Simulation summary

Crystal & Symmetry & Case & Functional & me* [mₑ] \\
\hline
N & P63/mmc & at 1 GPa & r2SCAN+D3(BJ) & 1.40 \\
C14H10N4O4 & P-1 & at 0.5 GPa & rVV10 & 3.69 \\
C5H8Te3 & C2/c & - & LDA & 0.97 \\
AgAlGeO4 & I-4, No. 82 & - & HLE17 & 0.60 \\